Calculations on a substitutional hydrogen impurity at the oxygen site (3-fold site) in Mg3V2O8 (R-3m) (1 in 32) with DFT-PBEsol yield a net spin magnetic moment per cell of 1 μ_B and a largest local spin magnetic moment μ_spin of 0.696 μ_B.

With DFT-PBEsol, we obtain for a neutral interstitial hydrogen atom in CaMg8Cu4 (C2/m) (26-atom cell, from the pure elements) a ΔE_f of -0.39 eV.

Calculations on Pt7SnSb2 (I4/mmm) with HSEsol yield a DOS near E_F (about ±0.2 eV) of 0.170 states/eV per atom.

Calculations on neutral germanium on the phosphorus site in NaGeP (P6_3mc) (24-atom cell) with DFT-r2SCAN yield a mean outward displacement of first-shell atoms from the defect site of -0.001 Å and a largest displacement of a host atom of 0.084 Å.

With DFT-HSE06, we obtain for the rutile SnO2(1 0 1) surface (13.3 Å film) a surface energy per unit area of 1.63 J m-2.

With PBEsol+SOC, we obtain for the BaPdAs(11-20) surface (P-6m2) (6.5 Å film) a work function of 3.22 eV.

Calculations on the TiAuZn2(1 1 0) surface (F-43m) (8.8 Å film) with DFT-r2SCAN yield a mean nearest-neighbor separation of 2.641 Å, a distance between the top and bottom atomic planes of the slab of 7.576 Å and a minimum nearest-neighbour distance of 2.611 Å.

Calculations on a substitutional palladium impurity at the rhodium site (site 1 of 2) in RuRh4Pt7 (P-3m1) (6.25% Pd) with optB88-vdW yield a DOS near E_F (about ±0.4 eV) of 1.534 states/eV per atom.

Calculations on the Rh2PdSn(1 0 0) surface (I4/mmm) (4.1 Å film) with r2SCAN+rVV10 yield a work function of 4.88 eV.

With PET-OMat-S (machine-learned potential), we obtain for a neutral tantalum vacancy (site 2 of 2) in Ta2MoAlN2 (P4/nmm) (48-atom cell, from the pure elements) a ΔE_f of 0.67 eV.

Calculations on La4FeRuRh2Ge8 (Cm) with DFT-r2SCAN yield a mass per unit volume of 7.703 g/cm^3, a mean nearest-neighbor separation of 2.631 Å, a length of lattice vector a of 8.560 Å, a lattice constant b of 8.442 Å, a c-axis lattice parameter of 9.198 Å and a β angle of the conventional unit cell of 103.5 degrees.

Calculations on a neutral indium vacancy in Hf4InGeN2 (P-6m2) (32-atom cell) with DFT (LDA) yield a DOS near E_F (about ±0.4 eV) of 0.435 states/eV per atom.

With r2SCAN+rVV10, we obtain for the Ti8ZnSb2(0 0 1) surface (C2/m) (12.7 Å film) a surface energy per unit area of 1.72 J m-2.

With r2SCAN+D3(BJ), we obtain for Br substituting for S (next to 2 Ti and 1 Zr) in ZrTiS4 (C2/m) (1 in 24) (remark: doubtful) a net spin magnetic moment per cell of 0.473 μ_B and a largest local spin magnetic moment μ_spin of 0.145 μ_B.

Calculations on the Ag5Cu4(10-10) surface (P31m) (16.5 Å film) with DFT-HSE06 yield a calculated bandgap energy of 0.00 eV.

With DFT-HSE06, we obtain for neutral platinum on the calcium site in CaPt4Al6 (P-6m2) (66-atom cell, from the pure elements) (remark: doubtful: it includes the strain energy of another functional's geometry) a ΔE_f of 3.05 eV.